Relaxed structures from a DFT study of interstitial Hf at the 30° Shockley partial in Si (Fd-3m)

They can include metastable forms and reference structures, such as a clean host or a free molecule. Learned potentials proposed many of the starting structures, and made any amorphous part.

The defect in the perfect supercell (HfSi576), relaxed in r2SCAN:
577
Lattice="20.0042 -18.8602 0 20.0042 18.8602 0 0 0 15.3993" pbc="T T T"
Si 20.007 -16.5 0.001
Si 22.23 -15.715 0.001
Si 15.559 -13.36 0
Si 22.228 -13.358 0.001
Si 17.782 -12.574 0
Si 24.451 -12.572 0.003
Si 11.115 -10.216 -0.001
Si 17.78 -10.217 0
Si 24.443 -10.214 0.004
Si 13.337 -9.431 -0.001
Si 20.002 -9.431 0.001
Si 26.663 -9.419 0.018
Si 13.336 -7.073 -0.001
Si 20.002 -7.073 0
Si 26.654 -7.062 0.017
Si 8.892 -6.286 -0.001
Si 15.558 -6.288 0
Si 22.223 -6.286 0.003
Si 28.865 -6.265 0.042
Si 8.892 -3.929 0
Si 15.559 -3.931 -0.001
Si 22.224 -3.928 0.001
Si 28.88 -3.915 0.016
Si 35.576 -3.92 0.007
Si 4.446 -3.145 0
Si 11.114 -3.144 0
Si 17.781 -3.145 0
Si 24.446 -3.141 0.003
Si 31.105 -3.138 0.018
Si 4.445 -0.788 0
Si 11.114 -0.787 -0.001
Si 24.447 -0.784 0.001
Si 31.115 -0.779 0.004
Si 37.792 -0.78 0.001
Si 0.005 0.004 0
Si 6.667 -0.004 0
Si 13.337 -0.003 -0.001
Si 20.004 0 -0.001
Si 26.669 0.004 0.002
Si 33.341 0 0.002
Si 6.665 2.351 0.001
Si 13.338 2.354 -0.001
Si 26.671 2.361 -0.001
Si 33.34 2.358 0
Si 8.887 3.132 0.002
Si 28.894 3.146 0
Si 35.564 3.143 0
Si 8.887 5.487 0.007
Si 28.895 5.503 -0.001
Si 11.111 6.253 0.007
Si 31.118 6.287 -0.001
Si 26.675 9.431 -0.001
Si 20.009 11.788 -0.001
Si 26.674 11.789 -0.001
Si 15.592 12.588 0.007
Si 22.23 12.574 -0.001
Si 22.228 14.93 -0.001
Si 17.792 15.726 0.001
Si 11.05 8.579 0.091
Si 13.347 9.426 0.13
Si 13.379 11.872 0.095
Si 18.894 -15.717 1.925
Si 18.893 -13.36 1.925
Si 25.561 -13.358 1.928
Si 14.448 -12.574 1.925
Si 21.115 -12.574 1.926
Si 14.448 -10.217 1.924
Si 21.112 -10.217 1.926
Si 27.768 -10.212 1.942
Si 10.005 -9.43 1.923
Si 16.67 -9.431 1.925
Si 23.332 -9.428 1.931
Si 10.004 -7.073 1.924
Si 16.669 -7.074 1.924
Si 23.325 -7.07 1.933
Si 29.991 -7.061 1.95
Si 12.225 -6.287 1.924
Si 18.891 -6.289 1.925
Si 25.542 -6.281 1.938
Si 5.558 -3.929 1.924
Si 12.226 -3.93 1.924
Si 18.892 -3.932 1.924
Si 25.553 -3.924 1.931
Si 32.221 -3.914 1.942
Si 7.78 -3.145 1.925
Si 14.448 -3.146 1.924
Si 21.113 -3.143 1.926
Si 27.772 -3.127 1.938
Si 34.45 -3.143 1.928
Si 1.114 -0.784 1.925
Si 7.78 -0.788 1.925
Si 14.448 -0.789 1.924
Si 21.115 -0.786 1.924
Si 27.777 -0.774 1.932
Si 34.452 -0.786 1.927
Si 3.336 0.001 1.925
Si 10.003 -0.004 1.925
Si 16.671 -0.003 1.923
Si 23.337 0.002 1.925
Si 30.002 0.005 1.93
Si 36.675 0.001 1.926
Si 3.335 2.358 1.926
Si 10.002 2.352 1.927
Si 16.672 2.354 1.919
Si 23.339 2.359 1.923
Si 30.005 2.362 1.925
Si 36.675 2.358 1.926
Si 5.558 3.144 1.926
Si 12.227 3.13 1.929
Si 18.893 3.143 1.921
Si 25.561 3.146 1.924
Si 32.229 3.144 1.925
Si 12.223 5.485 1.932
Si 18.895 5.5 1.919
Si 25.562 5.503 1.923
Si 32.23 5.501 1.925
Si 7.779 6.289 1.929
Si 14.448 6.256 1.916
Si 21.117 6.288 1.921
Si 27.785 6.289 1.924
Si 21.12 8.645 1.919
Si 27.787 8.645 1.923
Si 16.7 9.441 1.916
Si 23.342 9.432 1.922
Si 16.686 11.796 1.932
Si 23.342 11.789 1.924
Si 18.907 12.577 1.929
Si 25.564 12.574 1.924
Si 18.899 14.934 1.926
Si 21.121 15.719 1.925
Si 29.978 -9.414 1.965
Si 32.205 -6.263 1.966
Si 14.492 8.613 1.975
Si 11.115 -10.216 3.849
Si 13.337 -9.431 3.849
Si 13.336 -7.074 3.849
Si 8.894 -6.287 3.849
Si 15.558 -6.289 3.849
Si 8.893 -3.93 3.849
Si 15.559 -3.933 3.849
Si 4.449 -3.143 3.85
Si 11.115 -3.146 3.85
Si 17.781 -3.148 3.848
Si 4.447 -0.785 3.85
Si 11.115 -0.789 3.85
Si 17.783 -0.791 3.845
Si 0.001 0 3.85
Si 6.67 0 3.85
Si 20.004 -0.001 3.848
Si 20.006 2.356 3.845
Si 15.561 3.134 3.846
Si 22.228 3.145 3.847
Si 15.564 5.491 3.847
Si 22.23 5.502 3.845
Si 28.895 5.503 3.849
Si 17.785 6.285 3.844
Si 24.452 6.289 3.847
Si 31.118 6.287 3.85
Si 17.793 8.644 3.847
Si 24.456 8.646 3.845
Si 13.321 9.442 3.844
Si 20.015 9.432 3.846
Si 26.677 9.432 3.847
Si 26.676 11.789 3.848
Si 17.784 15.718 3.85
Si 20.005 -16.503 3.85
Si 22.227 -15.717 3.851
Si 15.559 -13.359 3.85
Si 22.226 -13.36 3.851
Si 17.782 -12.574 3.85
Si 24.448 -12.572 3.852
Si 17.78 -10.217 3.85
Si 24.437 -10.215 3.858
Si 20.002 -9.431 3.852
Si 26.654 -9.427 3.862
Si 19.997 -7.074 3.853
Si 26.661 -7.069 3.858
Si 22.217 -6.285 3.856
Si 28.882 -6.278 3.866
Si 22.222 -3.928 3.852
Si 28.888 -3.919 3.857
Si 35.564 -3.926 3.852
Si 24.444 -3.139 3.854
Si 31.109 -3.126 3.861
Si 24.447 -0.782 3.851
Si 31.113 -0.773 3.857
Si 37.787 -0.786 3.85
Si 13.339 -0.007 3.851
Si 26.668 0.009 3.855
Si 33.339 0.002 3.852
Si 13.339 2.349 3.852
Si 6.669 2.357 3.85
Si 26.67 2.365 3.852
Si 33.34 2.359 3.851
Si 8.892 3.142 3.85
Si 28.894 3.147 3.851
Si 35.563 3.144 3.85
Si 8.889 5.5 3.853
Si 11.11 6.288 3.85
Si 11.103 8.647 3.864
Si 13.33 11.798 3.864
Si 20.014 11.79 3.852
Si 15.557 12.577 3.85
Si 22.235 12.575 3.851
Si 22.231 14.932 3.85
Si 14.451 8.643 5.748
Si 18.893 -15.717 5.775
Si 18.892 -13.36 5.775
Si 25.56 -13.359 5.776
Si 14.448 -12.574 5.775
Si 21.115 -12.574 5.776
Si 14.447 -10.217 5.774
Si 21.109 -10.216 5.778
Si 27.777 -10.214 5.778
Si 10.005 -9.43 5.774
Si 16.668 -9.431 5.775
Si 23.329 -9.428 5.781
Si 29.999 -9.426 5.787
Si 10.004 -7.073 5.774
Si 16.666 -7.074 5.775
Si 23.331 -7.071 5.779
Si 30.001 -7.068 5.785
Si 12.226 -6.289 5.774
Si 18.886 -6.288 5.775
Si 25.553 -6.283 5.781
Si 32.223 -6.28 5.787
Si 5.56 -3.928 5.774
Si 12.226 -3.932 5.774
Si 18.89 -3.932 5.774
Si 25.556 -3.925 5.778
Si 32.225 -3.923 5.777
Si 7.782 -3.143 5.774
Si 14.449 -3.149 5.774
Si 21.111 -3.142 5.775
Si 27.777 -3.136 5.781
Si 34.45 -3.142 5.776
Si 1.113 -0.786 5.775
Si 7.781 -0.786 5.774
Si 14.45 -0.793 5.774
Si 21.114 -0.785 5.774
Si 27.78 -0.779 5.778
Si 34.451 -0.785 5.776
Si 3.336 0 5.775
Si 10.004 -0.001 5.774
Si 16.673 -0.01 5.77
Si 23.335 0.004 5.775
Si 30.001 0.009 5.78
Si 36.675 0 5.775
Si 16.677 2.345 5.766
Si 3.335 2.358 5.775
Si 10.003 2.356 5.774
Si 23.337 2.361 5.773
Si 30.004 2.364 5.778
Si 36.675 2.357 5.775
Si 5.558 3.144 5.775
Si 12.226 3.141 5.774
Si 18.896 3.14 5.77
Si 32.228 3.144 5.775
Si 25.559 3.15 5.775
Si 12.223 5.5 5.774
Si 18.898 5.498 5.768
Si 25.561 5.506 5.773
Si 32.229 5.501 5.775
Si 7.778 6.289 5.776
Si 14.446 6.283 5.766
Si 21.121 6.287 5.77
Si 27.784 6.29 5.773
Si 21.131 8.644 5.766
Si 27.787 8.646 5.772
Si 16.674 9.434 5.766
Si 23.35 9.432 5.77
Si 16.672 11.791 5.773
Si 23.347 11.789 5.774
Si 18.896 12.575 5.774
Si 25.568 12.575 5.774
Si 18.896 14.932 5.774
Si 21.119 15.717 5.774
Si 20.005 -16.503 7.7
Si 22.228 -15.717 7.7
Si 15.558 -13.36 7.7
Si 22.227 -13.359 7.701
Si 17.781 -12.575 7.7
Si 24.449 -12.572 7.701
Si 11.115 -10.216 7.699
Si 17.777 -10.217 7.7
Si 24.447 -10.215 7.702
Si 13.337 -9.431 7.7
Si 19.997 -9.43 7.701
Si 26.67 -9.427 7.702
Si 13.335 -7.074 7.7
Si 19.997 -7.073 7.7
Si 26.667 -7.069 7.704
Si 8.894 -6.287 7.7
Si 15.557 -6.289 7.701
Si 22.217 -6.285 7.7
Si 28.89 -6.282 7.709
Si 8.893 -3.929 7.699
Si 15.559 -3.933 7.7
Si 22.222 -3.928 7.7
Si 28.89 -3.925 7.703
Si 35.565 -3.929 7.698
Si 4.449 -3.143 7.699
Si 11.115 -3.145 7.699
Si 17.781 -3.147 7.699
Si 24.443 -3.138 7.7
Si 31.114 -3.141 7.702
Si 4.447 -0.785 7.699
Si 11.115 -0.788 7.698
Si 17.783 -0.791 7.697
Si 24.446 -0.781 7.699
Si 31.116 -0.783 7.701
Si 37.787 -0.786 7.7
Si 0.001 0 7.7
Si 6.67 0 7.7
Si 13.338 -0.005 7.697
Si 20.004 0 7.699
Si 26.667 0.009 7.699
Si 33.339 0 7.7
Si 6.67 2.358 7.7
Si 13.339 2.351 7.696
Si 20.006 2.357 7.697
Si 26.67 2.364 7.699
Si 33.34 2.358 7.7
Si 8.893 3.143 7.7
Si 15.565 3.126 7.688
Si 22.227 3.145 7.698
Si 35.563 3.143 7.7
Si 28.892 3.151 7.7
Si 8.892 5.5 7.699
Si 15.571 5.48 7.678
Si 22.229 5.502 7.697
Si 28.894 5.506 7.699
Si 11.113 6.286 7.7
Si 17.788 6.283 7.693
Si 24.451 6.29 7.699
Si 31.118 6.288 7.7
Si 11.105 8.643 7.705
Si 17.807 8.641 7.678
Si 24.456 8.647 7.697
Si 13.321 9.442 7.651
Si 20.023 9.432 7.687
Si 26.677 9.432 7.698
Si 13.336 11.797 7.704
Si 20.013 11.788 7.695
Si 26.676 11.789 7.699
Si 15.56 12.575 7.7
Si 22.234 12.575 7.696
Si 22.231 14.932 7.698
Si 17.784 15.716 7.699
Si 14.525 8.589 9.48
Si 18.893 -15.718 9.625
Si 18.892 -13.361 9.625
Si 25.563 -13.359 9.625
Si 14.448 -12.574 9.625
Si 21.115 -12.574 9.625
Si 14.447 -10.217 9.625
Si 21.109 -10.217 9.624
Si 27.787 -10.217 9.621
Si 10.004 -9.43 9.624
Si 16.669 -9.431 9.626
Si 23.329 -9.428 9.621
Si 30.01 -9.421 9.633
Si 10.003 -7.073 9.625
Si 16.669 -7.074 9.626
Si 23.327 -7.07 9.623
Si 30 -7.067 9.634
Si 12.225 -6.288 9.625
Si 18.89 -6.288 9.626
Si 25.546 -6.281 9.621
Si 32.223 -6.291 9.631
Si 5.559 -3.929 9.624
Si 12.225 -3.93 9.624
Si 18.891 -3.931 9.624
Si 25.553 -3.924 9.623
Si 32.231 -3.93 9.62
Si 7.781 -3.143 9.624
Si 14.448 -3.145 9.624
Si 21.113 -3.143 9.625
Si 27.773 -3.131 9.621
Si 34.453 -3.145 9.623
Si 1.114 -0.786 9.624
Si 7.781 -0.786 9.624
Si 14.448 -0.788 9.623
Si 21.115 -0.786 9.624
Si 27.778 -0.776 9.623
Si 34.452 -0.787 9.624
Si 3.336 0.001 9.624
Si 10.004 -0.002 9.623
Si 16.672 -0.005 9.621
Si 23.336 0.002 9.625
Si 30.001 0.009 9.621
Si 36.675 -0.001 9.624
Si 3.336 2.358 9.625
Si 10.006 2.354 9.623
Si 16.673 2.35 9.618
Si 23.338 2.359 9.624
Si 30.004 2.364 9.623
Si 36.675 2.356 9.624
Si 5.559 3.144 9.625
Si 12.23 3.136 9.621
Si 18.894 3.142 9.621
Si 25.56 3.147 9.625
Si 32.229 3.144 9.625
Si 12.225 5.492 9.62
Si 18.896 5.5 9.621
Si 25.562 5.503 9.623
Si 32.229 5.502 9.625
Si 14.459 6.242 9.606
Si 7.782 6.287 9.624
Si 21.118 6.288 9.621
Si 27.784 6.29 9.625
Si 21.125 8.645 9.618
Si 27.786 8.646 9.624
Si 16.717 9.436 9.605
Si 23.345 9.432 9.62
Si 16.681 11.792 9.619
Si 23.342 11.789 9.623
Si 18.903 12.572 9.62
Si 25.564 12.574 9.623
Si 18.899 14.93 9.622
Si 21.12 15.717 9.623
Si 13.467 9.343 11.365
Si 20.005 -16.504 11.549
Si 22.227 -15.718 11.549
Si 15.559 -13.36 11.549
Si 22.227 -13.36 11.55
Si 17.782 -12.574 11.55
Si 24.45 -12.574 11.549
Si 11.114 -10.216 11.549
Si 24.437 -10.215 11.546
Si 13.336 -9.431 11.55
Si 26.654 -9.417 11.524
Si 13.336 -7.073 11.55
Si 26.655 -7.062 11.545
Si 8.892 -6.287 11.549
Si 15.558 -6.288 11.55
Si 28.869 -6.268 11.533
Si 8.892 -3.929 11.549
Si 15.558 -3.931 11.549
Si 28.88 -3.916 11.545
Si 35.568 -3.938 11.542
Si 4.448 -3.142 11.549
Si 11.114 -3.144 11.549
Si 17.781 -3.145 11.549
Si 31.099 -3.13 11.524
Si 4.448 -0.785 11.549
Si 11.115 -0.787 11.549
Si 17.782 -0.789 11.547
Si 24.447 -0.783 11.55
Si 31.113 -0.774 11.545
Si 37.787 -0.789 11.548
Si 0.001 -0.001 11.549
Si 6.671 0.001 11.549
Si 13.337 -0.002 11.548
Si 20.004 0 11.548
Si 33.341 0 11.548
Si 6.672 2.359 11.549
Si 13.338 2.354 11.548
Si 20.005 2.357 11.547
Si 26.671 2.361 11.55
Si 33.341 2.358 11.549
Si 8.897 3.143 11.548
Si 15.562 3.134 11.542
Si 22.227 3.145 11.548
Si 28.894 3.146 11.55
Si 35.564 3.143 11.549
Si 8.901 5.501 11.543
Si 15.567 5.49 11.545
Si 22.229 5.502 11.546
Si 28.895 5.503 11.549
Si 17.784 6.286 11.545
Si 24.451 6.289 11.548
Si 31.118 6.287 11.549
Si 11.164 8.636 11.515
Si 17.796 8.642 11.544
Si 24.453 8.646 11.546
Si 20.015 9.432 11.541
Si 26.675 9.432 11.548
Si 13.365 11.746 11.51
Si 20.01 11.788 11.548
Si 26.674 11.789 11.549
Si 22.231 12.575 11.548
Si 22.23 14.932 11.549
Si 17.785 15.712 11.547
Si 17.781 -10.217 11.55
Si 20.003 -9.43 11.55
Si 20.002 -7.073 11.551
Si 22.223 -6.285 11.551
Si 22.224 -3.928 11.55
Si 24.446 -3.14 11.55
Si 26.669 0.004 11.551
Si 11.13 6.284 11.552
Si 15.57 12.561 11.551
Si 14.481 8.621 13.404
Si 18.896 -15.716 13.475
Si 18.894 -13.359 13.474
Si 25.556 -13.367 13.475
Si 14.448 -12.574 13.474
Si 21.117 -12.573 13.475
Si 14.448 -10.217 13.474
Si 21.114 -10.216 13.475
Si 27.7 -10.249 13.465
Si 10.003 -9.43 13.474
Si 16.669 -9.431 13.475
Si 23.336 -9.427 13.476
Si 10.003 -7.072 13.474
Si 16.669 -7.074 13.475
Si 23.335 -7.07 13.477
Si 29.901 -7 13.489
Si 12.225 -6.287 13.474
Si 18.89 -6.287 13.475
Si 25.556 -6.282 13.48
Si 5.558 -3.929 13.474
Si 12.225 -3.93 13.474
Si 18.892 -3.93 13.474
Si 25.555 -3.925 13.477
Si 32.232 -3.84 13.465
Si 7.781 -3.143 13.474
Si 14.448 -3.145 13.474
Si 21.113 -3.143 13.475
Si 27.778 -3.14 13.48
Si 34.482 -3.136 13.473
Si 1.113 -0.786 13.474
Si 7.781 -0.786 13.474
Si 14.448 -0.788 13.473
Si 21.114 -0.785 13.474
Si 27.78 -0.783 13.476
Si 34.458 -0.778 13.475
Si 3.335 -0.002 13.474
Si 10.003 -0.001 13.474
Si 16.671 -0.004 13.472
Si 23.337 0.002 13.475
Si 30.003 0.002 13.476
Si 36.681 0.004 13.474
Si 3.333 2.355 13.474
Si 10.004 2.356 13.474
Si 16.672 2.352 13.468
Si 23.338 2.359 13.473
Si 30.006 2.36 13.475
Si 36.677 2.36 13.474
Si 5.556 3.137 13.474
Si 12.227 3.141 13.474
Si 18.893 3.142 13.471
Si 25.56 3.146 13.474
Si 32.229 3.143 13.475
Si 12.226 5.496 13.479
Si 18.896 5.499 13.469
Si 25.561 5.503 13.473
Si 32.23 5.501 13.474
Si 7.782 6.256 13.474
Si 14.446 6.276 13.463
Si 21.118 6.288 13.471
Si 27.784 6.289 13.474
Si 21.122 8.646 13.468
Si 27.785 8.646 13.473
Si 16.681 9.436 13.462
Si 23.343 9.432 13.471
Hf 12.231 10.213 13.457
Si 16.677 11.789 13.479
Si 23.341 11.789 13.473
Si 18.898 12.573 13.473
Si 25.563 12.574 13.474
Si 18.896 14.931 13.474
Si 21.117 15.717 13.474
Si 29.863 -9.428 13.561
Si 32.184 -6.155 13.559
Si 17.782 -0.788 15.397
Si 20.005 2.357 15.396
Si 15.561 3.138 15.393
Si 22.227 3.145 15.397
Si 15.565 5.494 15.386
Si 22.228 5.502 15.396
Si 17.785 6.285 15.392
Si 24.45 6.289 15.397
Si 17.791 8.642 15.386
Si 24.453 8.646 15.397
Si 20.01 9.431 15.392
